Computed values

PET-OMAD-S (machine-learned potential) gives HfGa2-type Al2Ti (+3% (001) biaxial strain, out-of-plane dimension fixed) a strain energy of 20.56 meV per atom and a mean biaxial stress (tension positive) of 6.546 GPa. DFT (LDA) predicts that CrB-type VB (space group Cmcm) (-4.5% uniaxial strain along [010]) has a mean density of states in a window of roughly ±0.2 eV centred on E_F of 0.293 states/eV per atom and an average Fermi velocity of 3.698 10⁵ m/s. hybrid DFT (HSE06) gives L12 Rh3V a second-order elastic constant C44 of 226.9 GPa, a ν (Hill average) of 0.241, a polycrystalline longitudinal elastic wave velocity v_l of 6.918 km s⁻¹, a transverse sound velocity v_t of the polycrystalline aggregate of 4.039 km s⁻¹ and an elastic-constant Debye temperature T_D of 564.2 K. PBEsol+SOC predicts that CoMg2Sc2 (space group I4/mmm) (at p = 8 GPa) has a maximum magnitude of the site-projected orbital moment of 0.028 Bohr magnetons. r²SCAN+SOC predicts that La3Mg4Sr (space group I41/amd) (remark: doubtful: it includes the strain energy of another functional's geometry) has a ΔE relative to the P4/mmm configuration of -0.814 meV per atom. WC predicts that fluorite-type nickel disilicide (biaxial ε_∥ = -0.75%, (001) plane) has a mean density of states in a window of roughly ±0.2 eV centred on E_F of 0.295 states/eV per atom, an average Fermi velocity of 6.706 10⁵ m/s, a strain energy of 0.622 meV per atom and a mean biaxial stress (tension positive) of -1.034 GPa. hybrid DFT (HSE06) predicts that Cu2MgS4Si (space group Pmn21) (biaxial ε_∥ = -0.75%, (100) plane) has a calculated direct band gap of 3.122 eV, a strain energy of 0.843 meV per atom and a mean biaxial stress (tension positive) of -0.932 GPa. In the lab, unstrained Cu2MgS4Si (orthorhombic, Pmn21) shows a band gap of 3.2 eV. DFT (PBEsol) gives BaAgPO4 (space group P-421m) an atomic volume of 18 Å³ per atom.